reaction Ir(acac)3* + O* → Ir(CH3C(O)CC(CH3)O)(acac)2* + OH* on Ir(211) precovered with 5.5 O per nm², 1.82 nm² cell, acac: acetylacetonate; harmonic transition-state theory on optB88-vdW//rev-vdW-DF2 (remark: the same calculation in rev-vdW-DF2 missed its lab check on clean surfaces' barriers; the layer rearranges into a higher form than its reference, and a lower one may exist; the search may have missed a lower arrangement of the layer; may be too fast, as any rise to the separated fragments isn't counted); 200 °C forward rate constant per site at unit coverages, log10(k/s⁻¹) 4.0; 300 °C forward rate constant per site at unit coverages, log10(k/s⁻¹) 5.7; 400 °C forward rate constant per site at unit coverages, log10(k/s⁻¹) 6.9
CH2CHCCH* → CHCHCCH* + H* on the Al-terminated NiAl(100) surface; harmonic transition-state theory on rev-vdW-DF2 (remark: this method missed its lab check on barriers); lg(k_fwd/s⁻¹) at 200 °C 2.6; lg(k_fwd/s⁻¹) at 300 °C 4.5; lg(k_fwd/s⁻¹) at 400 °C 5.9; log₁₀(k_−1/s⁻¹), reverse step, per site with θ = 1 for each reacting adsorbate, T = 300 °C 3.6; reactive sticking coefficient at 300 °C (log10) 0.0
transfer of one hydrogen atom from CH3OH* to the surface, leaving CH2OH*, on Rh(211) initially covered with 1.7 Cp rings/nm², 1.78 nm² cell; harmonic transition-state theory on RPBE//rev-vdW-DF2 (remark: the search may have missed a lower arrangement of the layer); lg(k_fwd/s⁻¹) at 200 °C 6.6; lg(k_fwd/s⁻¹) at 300 °C 7.5; lg(k_fwd/s⁻¹) at 400 °C 8.2; log₁₀(k_−1/s⁻¹), reverse step, per site with θ = 1 for each reacting adsorbate, T = 300 °C 4.6
the reaction Ru(cymene)(chd)* → Ru(cyclo[CH2CHCHCHCHCH])(cymene)* + H* on Ru(10-15) precovered with 11.8 H per nm², 1.69 nm² cell, chd: 1,3-cyclohexadiene, cymene: p-cymene; harmonic transition-state theory on rev-vdW-DF2 (remark: this method missed its lab check on clean surfaces' barriers; an adsorbate's ring lies on the surface, and has nearly left its metal; an adsorbed state may be short-lived; it may split as it lands; no saddle, as the path falls straight to the products; may be too fast, as any rise to the separated fragments isn't counted); lg(k_fwd/s⁻¹) at 200 °C 12.6; lg(k_fwd/s⁻¹) at 300 °C 12.6; lg(k_fwd/s⁻¹) at 400 °C 12.6
the reaction MoCl4* → MoCl3* + Cl* on Mo(110) precovered with 14.3 Al per nm², 1.12 nm² cell; harmonic transition-state theory on rev-vdW-DF2 (remark: this method missed its lab check on clean surfaces' barriers; it may split as it lands; may be too fast, as any rise to the separated fragments isn't counted; further bonds break past the saddle); lg(k_fwd/s⁻¹) at 200 °C 8.5; lg(k_fwd/s⁻¹) at 300 °C 9.3; lg(k_fwd/s⁻¹) at 400 °C 9.8